HSE06 run on Cs3H2Br [P-3m1, no. 164], point defect V_Cs^{0} (next to 6 H), 24-atom cell finished: computed widest gap near the Fermi level = 3.599 eV, computed gap between filled and empty levels = 0.000 eV, net spin moment of the cell = 1 μB, largest spin moment on one atom = 0.152 μB
HSE06 run on GaAl7P4As4 [P1, no. 1], point defect V_Al^{0} (site 6 of 7), 32-atom cell (remark: doubtful: the moment doesn't fit the electron count, so bands are partly filled on this k-mesh) finished: computed widest gap near the Fermi level = 1.018 eV, computed gap between filled and empty levels = 0.000 eV, net spin moment of the cell = 2 μB, largest spin moment on one atom = 0.422 μB
r2SCAN+rVV10 run on Sr2OTe [P4/nmm, no. 129], point defect V_Sr^{0} (10-fold site), 32-atom cell finished: computed widest gap near the Fermi level = 1.110 eV, computed gap between filled and empty levels = 1.110 eV
HSE06 run on Ga7AsSb6 [Imm2] finished: computed widest gap near the Fermi level = 0.658 eV, computed gap between filled and empty levels = 0.658 eV